{"compound": "orthorhombic Rb3AuGe4", "space_group": "Pmmn", "method": "HSE06 hybrid DFT", "calculated electronic band gap [eV]": 1.37}
{"compound": "monoclinic Na3LiTi2O6", "space_group": "C2/c", "method": "HSE06 hybrid DFT", "formation enthalpy [eV/atom]": -2.58}
{"compound": "rhombohedral SmBN2", "space_group": "R-3m", "method": "r2SCAN meta-GGA", "formation enthalpy [eV/atom]": -1.50}
{"compound": "rhombohedral Pb3Se2Br2", "space_group": "R-3m", "method": "r2SCAN meta-GGA", "r2SCAN electronic dielectric constant": 9.06}